Simulation summary

Formula	Space group	Case	Theory	Remark	Result
zircon (O₄SiZr)	-	phosphorus-on-silicon substitution (P_Si), charge -2, spin 1/2, about C1 symmetry, nucleus: Zr with 8 O at 2.10 to 2.34 Å, 3.1 Å from the atom with the most spin	PBEsol on HSE06 geometries	this charge is never the stable one; the isotropic part lacks core polarization	axial hyperfine parameter b of ⁹¹Zr (defined by A∥ = a + 2b) -2.05 MHz
In-Ga-Zn oxide (amorphous, 1:3:2 metal atomic ratio)	-	O vacancy holding one H (charge 0; as H on metal; the missing O was bonded to 1 In and 2 Ga; nearest metals Ga at 1.7 Å, In at 2.2 Å, Ga at 2.8 Å, Ga at 2.8 Å and Ga at 3.3 Å)	HSE06 on r2SCAN geometries	not checked against measurements; a learned potential made the glass; this form is never the stable one in HSE06	root-mean-square width of the entire electron spin resonance spectrum arising from indium, gallium and hydrogen hyperfine interactions 143.1 mT; square root of the second central moment of the full EPR spectrum due to In, Ga and H hyperfine interactions without the nucleus contributing most 8.7 mT; spin delocalization (participation ratio, fraction of the ~170-atom cell) 0.022
reaction 5 MoOCl4(g) + 13/2 Si2H6(g) → Mo5Si3(s) + 5 SiCl4(g) + 5 SiO(g) + 39/2 H2(g)	-	-	ωB97M-V with measured sublimation enthalpies and rev-vdW-DF2's formation energy of the solid	this method missed its lab check	298 K reaction enthalpy -20.79 eV
adsorbed SiH₄ on NiSi(111) (mixed Ni/Si termination, Cl precoverage 6.9 nm⁻²)	-	1.16 nm² cell	r2SCAN+rVV10//rev-vdW-DF2	the same calculation in rev-vdW-DF2 missed its lab check on clean surfaces	surface binding energy of the adsorbate, Eb (negative if bound) -0.36 eV
wet-etch step in which HF in water breaks the Al-P bond of the AlP cluster model AlCl₂(H₂O)-PH₂	-	3 further explicit waters, etchant at 1 mol/L, a path on which the metal first binds the new group	LC-ωPBE-D3(BJ)/SMD//B3LYP-D4	this method missed its lab check; the metal has fewer neighbors than in many solids, so may react far more easily than its film; the metal may hold too few waters; ωB97M-V's barriers on metals are below measured ones	Gibbs free energy barrier at 25 °C (largest rise from the reactants or any preceding minimum) 57.7 kJ mol⁻¹; log10(k_Eyring/s⁻¹) per bond at 25 °C with 1 mol/L etchant 2.7
Nb on one Si site 0.3 Å below the Si-terminated C49-TiSi₂(021) surface	-	axes a < c < b	rev-vdW-DF2	the real surface would probably be partly covered by its own adatoms	perpendicular height of niobium measured from the outermost atoms of the clean surface -0.05 Å; deviation of the niobium atom from the regular lattice position 0.56 Å; distance between Nb and the closest Ti atom 2.56 Å; distance between Nb and the closest Si atom 2.57 Å; Nb Bader charge 0.43 e; largest host-lattice atomic displacement u_max 0.31 Å
Si-rich hydrogenated amorphous silicon nitride (a-SiN:H, 13 at.% H, Si₅₂N₅₆H₁₆ supercell)	-	reaction Si-N + HBr → Si-Br + H-N of one molecule with one Si-N bond, at one 1.73 Å bond picked as typical, with the attacked Si bonded to 1 H and 3 N, and the leaving N to 1 H and 2 Si at angles of 107° and 149° to the bond	r2SCAN+rVV10	this method missed its lab check on reaction energies; the glass is a bond-switching model; the molecule falls apart with no barrier; the attacked bond doesn't fully break	ΔrE relative to the infinitely separated molecule and glass, negative if exoergic -0.08 eV
NO adsorbed on Ge(100)-(2×1), with one Cl on each dimer atom	-	coverage 0.78 per nm², intact	HSE06-D3//r2SCAN+rVV10	not checked against measurements; at best metastable, as a reacted form is lower in r2SCAN+rVV10	adsorption energy, negative when adsorption is favourable 0.00 eV
Hf₀.₇₅Zr₀.₂₅O₂ + 6.25 at.% Si (cation basis), orthorhombic Pbca, antipolar	-	stress-free, one quasi-random Hf23Zr7Si2O64 cell	r2SCAN+rVV10	-	CN_eff(O) 3.2; mean bond length around O 2.088 Å
fluorinated monoclinic HfO2(-111), with 18.3 F per nm²	-	C atom (bonded to 3 H and C, and to Hf of the surface) of intact adsorbed AlMe2(OiPr), coverage 0.76 per nm²	PBEsol ΔSCF on r2SCAN+rVV10 geometries	not checked against measurements; the surface is metastable, as it has a lower form; a bond of the surface opens	C 1s binding energy shift relative to C bonded to 3 H and C in gas-phase AlMe2(OiPr) 1.90 eV
a-InZnO (In:Zn = 2:1)	-	96 O atoms, defect-free, quenched sample 7	r²SCAN	not checked against measurements; a learned potential made the glass	standard deviation of the initial-state O 1s core-level shift across atoms 0.30 eV; lowest O 1s binding energy relative to the mean over O atoms (initial state) -0.73 eV; highest initial-state O 1s core-level shift (CLS) with respect to the atoms' mean binding energy 0.89 eV
CHf	Fm-3m, cubic	in tension along [100], other stresses relaxed	r²SCAN	not checked against measurements; approximate; only a few wavevectors were tested	ideal strength (true stress, limited by phonon instability) 26.3 GPa; nominal tensile strain at the onset of instability 8.5 %
initially bare Si(100), with buckled dimers (p(2×2)), after adding 10.2 Cl per nm²	-	one impact of a neutral 35 eV Ar atom, incident along the normal, aimed at a point 0.1 Å from the highest Si atom, on a line that passes 1.85 Å from Cl 1.0 Å above the top and 0.10 Å from Si at the top, slab at 0 K	r²SCAN	not checked against measurements; one trajectory, not a mean	E(relaxed slab) + E(departed species at rest) − E(initial slab) − E(free projectile) 1.65 eV
α-cristobalite SiO2(101) with 2.4 OSiMe3 and 2.4 OH per nm²	-	band of the rock of CH3 bonded to Si (mixed with the motion of the slab's own bonds; 4 modes per cell) at the reacting site before the step O-H* + SiMe3(NMe2) → O-SiMe3* + HNMe2, 1.6 nm² cell	GGA-PBEsol	not checked against measurements; one of several forms of this termination; less sure, as it couples to atoms that were held; rough, from few k-points	IR intensity per cell summed over both in-plane directions 300 km/mol
In-Ga-Zn oxide (amorphous, 2:1:3 metal atomic ratio)	-	Zn atom (bonded to 4 O; to 3 O without the defect; 3.27 Å from the defect) at interstitial H (charge -1; as a hydroxyl; nearest metals Zn at 2.2 Å, In at 2.4 Å, In at 2.6 Å, Zn at 2.7 Å and Zn at 2.8 Å)	r²SCAN	not checked against measurements; a learned potential made the glass; it may ionize in a larger cell; metals trap two of the electrons, and in HSE06 such forms are almost never as stable as charge +1; without the cell's charged background, about 0.2 eV higher per unit of positive charge; with the core hole its sign may differ	initial-state ΔBE(Zn 1s) vs. the Zn mean in the defect-free film -0.02 eV; initial-state contribution to the Zn 1s binding energy shift, referenced to the same atom with no defect present -0.84 eV
HCOOH* → CHOH* + O* on Ru(0001) precovered with 2.9 PF₃/nm²	-	1.02 nm² cell	RPBE//rev-vdW-DF2	an adsorbed state may be short-lived	reverse reaction barrier with respect to separately adsorbed products 1.03 eV
cristobalite-like GeSe₂	I-42d, tetragonal	rhodium-on-germanium substitution (Rh_Ge), in the growth that favours it most, with chemical potentials relative to the elements of -1.18 eV for Rh and -0.49 eV for Ge	r2SCAN+rVV10 with HSE06 band edges	not checked against measurements	midgap formation energy 2.12 eV
bulk CuCl crystal	F-43m	etch reaction CuCl(s) + PMe3(g) → CuCl(PMe3)(g)	r2SCAN+rVV10	-	overall ΔE per removed atom -0.01 eV
polar Pca2₁ phase of HfO₂ with 12.5 cat.% La and compensating vacancies on 3.12% of O sites	-	clamped to the polar phase's (111) plane at +2% biaxial strain, in its own lowest orientation, one quasi-random Hf28La4O62 cell	r2SCAN+rVV10	the best-oriented polar phase is strongly distorted	volume per cation site 35.24 Å³; in-plane film stress, averaged over the two in-plane directions (tensile > 0) 5.7 GPa
GeSe in non-crystalline form	-	reaction Ge-Se + HF → Ge-F + H-Se of one molecule with one Ge-Se bond, at one 2.37 Å bond picked as typical, with the attacked Ge bonded to 2 Se and 2 Ge, and the leaving Se to 2 Ge at an angle of 107° to the bond	PBE0-D3(BJ) on r2SCAN+rVV10 geometries	barely checked against measurements; a learned potential made the glass; other bonds change too; probably about 0.2 eV too low, to judge by coupled cluster on molecules	energy barrier relative to the most stable pre-reaction complex at the bond 0.92 eV
IGZO	No. 10	substitutional Tc impurity at the Ga site, Ga and Zn ordered in rows, charge 0, spin 2, about Cs symmetry, nucleus: O with 1 Ga at 1.84 Å, 1 Zn at 1.99 Å and 1 Tc at 2.03 Å, 2.03 Å from the atom with the most spin, mean of 2 alike	r2SCAN on HSE06 geometries	-	oxygen-17 quadrupole coupling constant (QCC) 3.94 MHz; atomic spin population (Voronoi partitioning) 0.154 electrons
isolated graphene monolayer	-	one impact of a neutral 15 eV Ar atom, incident along the normal, aimed at a point 0.1 Å from the middle of the widest gap between the top atoms, on a line that passes 1.32 Å from C at the top and 1.36 Å from C at the top, slab at 0 K, depths below the host's highest atom, negative above it	r2SCAN molecular dynamics	one trajectory, not a mean	ΔE_pot(t = 105.2 fs) 5.89 eV
CMo₂	Pbcn, orthorhombic	rhodium diffusion by exchange with a vacancy, on Mo's site, paired with a vacancy of Mo, axes a < c < b	r²SCAN	this method missed its lab check	extrinsic diffusion activation energy (fixed vacancy concentration) 2.33 eV
substitutional Ru on a Ti site at the C54 TiSi₂(001)/bcc Ta(110) coincidence interface	-	substituting on the most compressed Ti site, one solute atom per 1.18 nm², matched at 6:15 surface cells, rotated by 10.7°, Ta strained by 1.6% and 0.2%, with a the shortest axis and c the longest	r²SCAN	not checked against measurements; an idealized interface, with no sites tried inside the Ta	E_seg relative to a substitutional site in bulk TiSi₂ (negative if bound) -0.07 eV
the reaction Ir(CH2CHCH2)(CO)3* → Ir(CH2CHCH)(CO)3* + H* on Ir(211) precovered with 5.5 H per nm²	-	1.82 nm² cell	optB88-vdW//rev-vdW-DF2	the same calculation in rev-vdW-DF2 missed its lab check on clean surfaces' barriers; an adsorbed state may be short-lived; it may split as it lands	ETS − EIS, with the adsorbed reactant as initial state 0.80 eV
a-InGaO (In:Ga = 1:2)	-	O atom (bonded to 1 In and 2 Ga at 1.89 to 2.11 Å) (the higher in coupling of 2 such), defect-free, quenched sample 5	LAK on r2SCAN geometries	such values missed their lab check; a learned potential made the glass	¹⁷O NMR quadrupolar coupling parameter C_Q 4.15 MHz
α-Al2O3	R-3c	Ag on Al's site, net spin 1 μB at charge -1 and 0 μB at charge -2	HISS	such values missed their lab check	structural relaxation energy of the q = -1 state from the atomic positions of the q = -2 state 1.57 eV; Huang–Rhys factor for lattice relaxation after the charge-state change -2 → -1, evaluated in charge state -1 45; effective vibrational quantum ħΩ at charge -1 along the generalized coordinate Q between charge states -1 and -2 28 meV; structural relaxation energy of the q = -2 state from the atomic positions of the q = -1 state 1.66 eV; Huang–Rhys factor for lattice relaxation after the charge-state change -1 → -2, evaluated in charge state -2 54; effective vibrational quantum ħΩ at charge -2 along the generalized coordinate Q between charge states -1 and -2 25 meV
In-Ga-Zn oxide (amorphous, 3:1:1 metal atomic ratio)	-	O atom (neighbours Zn at 2.01 Å (which has 5 O), Zn at 2.07 Å (4 O), In at 2.11 Å (5 O), Zn at 2.13 Å (5 O)), defect-free, quenched sample 8	r2SCAN ΔSCF	not checked against measurements; a learned potential made the glass	ΔEB(O 1s) with respect to the pristine-film O average -0.41 eV
TiSi₂O₆ in non-crystalline form	-	reaction Si-O + NH3 → Si-NH2 + H-O of one molecule with one Si-O bond, at one 1.61 Å bond picked as typical, with the attacked Si bonded to 4 O, and the leaving O to 2 Si at an angle of 134° to the bond	PBE0-D3(BJ) on r2SCAN+rVV10 geometries	barely checked against measurements; a learned potential made the glass; other bonds change too; probably about 0.2 eV too low, to judge by coupled cluster on molecules; the search is unsure in glasses with a metal; the attacked bond doesn't fully break; counted from a lower form of the glass	transition-state energy relative to the gas-phase molecule and pristine glass 1.85 eV
NW	Pm-3m, cubic	vanadium-on-tungsten substitution	r²SCAN	-	Bader charge on V 1.47 e; V magnetic moment 0 μ_B; Ω_rel -3.0 Å³; minimum V-N distance 2.02 Å
an antiparallel bilayer of MgBr2 in AbC AcB stacking	-	sites lettered from the bottom, anions in capitals	optB86b-vdW	not checked against measurements; sensitive to the choice of valence shells	van der Waals gap (distance between facing atomic planes) 3.257 Å
In-Ga-Zn oxide (amorphous, 3:2:1 metal atomic ratio)	-	In atom (with a share of the trapped electrons; neighbours O at 2.13, 2.21, 2.41 and 2.52 Å; nearest metal In at 2.87 Å; 5.37 Å from the defect) at interstitial H (charge -1; as a hydroxyl; nearest metals Ga at 2.3 Å, Zn at 2.6 Å, In at 2.7 Å, Ga at 2.7 Å and Ga at 3.0 Å)	HSE06 on r2SCAN geometries	such values missed their lab check, which had only other elements; a learned potential made the glass; it may ionize in a larger cell; metals trap two of the electrons, and in HSE06 such forms are almost never as stable as charge +1; the sign means little, as η is near 1	¹¹⁵In quadrupolar coupling constant C_Q -253 MHz; EFG asymmetry parameter η 0.93